formula  symmetry  case  functional  remark  result
LiH₃NI  P2₁, monoclinic  neutral H monovacancy (V_H) (site 3 of 3), 24-site supercell  DFT-LDA  -  net spin moment of the cell 1 μB
alpha-Cu3V2O8  P-1  Sb substituting for V, 1 in 4  r2SCAN meta-GGA  doubtful  net spin moment of the cell 6 μB
Co8Ge3Si5  R3  neutral Co-on-Ge antisite, 64-atom cell  DFT (PBEsol)  doubtful: the moment doesn't fit the electron count, so bands are partly filled on this k-mesh  net spin moment of the cell 4.391 μB; largest spin moment on one atom 1.722 μB
ilmenite-type CaSnO₃  -  Ca-site K (K_Ca), 1 of 6 replaced  r2SCAN+D3(BJ)  -  net spin moment of the cell 1 μB; largest spin moment on one atom 0.214 μB
TiO₂-II  -  Ti-site La (La_Ti), 1 of 8 replaced  optB88-vdW  -  net spin moment of the cell 0.998 μB; largest spin moment on one atom 0.259 μB
RbK₂TeH  P4/mmm, tetragonal  Te-site I (I_Te), 1 of 8 replaced  DFT-LDA  doubtful  net spin moment of the cell 0.156 μB; largest spin moment on one atom 0.002 μB
CuAlF₆  R3̄, rhombohedral  neutral H interstitial (Hᵢ), 32-site supercell  MS-PBEl  -  net spin moment of the cell 7 μB; largest spin moment on one atom 1.201 μB
Cd₃ZnS₄  R3m, rhombohedral  neutral Cd monovacancy (V_Cd) (site 1 of 3), 32-site supercell  r2SCAN meta-GGA  doubtful: the moment doesn't fit the electron count, so bands are partly filled on this k-mesh  net spin moment of the cell 1.629 μB; largest spin moment on one atom 0.382 μB
Mg₂YBiO₆  R3, rhombohedral  Bi-site Sn (Sn_Bi), 1 of 4 replaced  r2SCAN meta-GGA  -  net spin moment of the cell 1 μB; largest spin moment on one atom 0.174 μB
Ba3W2O9  R-3c  Al substituting for W, 1 in 4  r2SCAN+rVV10  -  net spin moment of the cell 3 μB; largest spin moment on one atom 0.663 μB
In₂Al₄As₅Sb  P3m1, trigonal  Al-site Ge (Ge_Al) (site 2 of 4), 1 of 16 replaced  HSE06 hybrid DFT  doubtful  net spin moment of the cell 0.500 μB; largest spin moment on one atom 0.082 μB
Be2Zn5S4Se3  R3m  Bi substituting for Se (site 1 of 3), 1 in 9  r2SCAN+rVV10  doubtful: the moment doesn't fit the electron count, so bands are partly filled on this k-mesh  net spin moment of the cell 0.750 μB; largest spin moment on one atom 0.132 μB
Ca₃VN₃  Cmcm, orthorhombic  vanadium-site Cr (Cr_V), 1 of 4 replaced  DFT (PBEsol)  -  net spin moment of the cell 1 μB; largest spin moment on one atom 0.559 μB
Ga₄Al₂NP₅  P3m1, trigonal  neutral Ga monovacancy (V_Ga) (site 1 of 4), 36-site supercell  DFT (PBEsol)  doubtful  net spin moment of the cell 0.376 μB; largest spin moment on one atom 0.057 μB
CaCu₃Sn₄O₁₂  Im3̄, cubic  neutral O monovacancy (V_O), 40-site supercell  r2SCAN+D3(BJ)-ATM  -  net spin moment of the cell 6 μB; largest spin moment on one atom 0.674 μB
ilmenite-type MgGeO₃  -  Ge-site Ru (Ru_Ge), Ru doping level: 12.5%  rSCAN  -  net spin moment of the cell 2 μB; largest spin moment on one atom 1.554 μB
lithium niobate-type MgTiO₃  -  Ti-site W (W_Ti), 1 of 8 replaced  optPBE-vdW  -  net spin moment of the cell 1.999 μB; largest spin moment on one atom 0.955 μB
PdAg₂F₅  P1̄, triclinic  neutral Pd monovacancy (V_Pd), 32-site supercell  r2SCAN meta-GGA  -  net spin moment of the cell 0.000 μB
MgZn5Te6  P3m1  Au substituting for Zn (site 2 of 5), 1 in 15  DFT-LDA  doubtful  net spin moment of the cell 0.000 μB; largest spin moment on one atom 0.000 μB
RaMn₂O₃  C2/m, monoclinic  Mn-site Al (Al_Mn), 1 of 12 replaced  r2SCAN+rVV10  doubtful: the moment doesn't fit the electron count, so bands are partly filled on this k-mesh  net spin moment of the cell 4.963 μB; largest spin moment on one atom 4.229 μB
CdZn4Se2Te3  Cm  P substituting for Te (next to 3 Cd and 1 Zn), 1 in 9  DFT (PBEsol)  doubtful: the moment doesn't fit the electron count, so bands are partly filled on this k-mesh  net spin moment of the cell 0.505 μB; largest spin moment on one atom 0.085 μB
Mg3CdZn4S8  P3m1  neutral Mg vacancy (site 2 of 3), 64-atom cell  DFT (PBEsol)  doubtful: the cell isn't fully relaxed  net spin moment of the cell 0.670 μB; largest spin moment on one atom 0.197 μB
Nb₂Mo₂O₁₁  R3̄m, rhombohedral  Mo-site Ta (Ta_Mo), 1 of 4 replaced  r2SCAN+D3(BJ)-ATM  -  net spin moment of the cell 1 μB; largest spin moment on one atom 0.455 μB
InGa₂Al₄P₇  Imm2, orthorhombic  neutral antisite Ga on the P sublattice (Ga_P) (site 2 of 7), 28-site supercell  r2SCAN+rVV10  doubtful: the moment doesn't fit the electron count, so bands are partly filled on this k-mesh  net spin moment of the cell 1 μB; largest spin moment on one atom 0.190 μB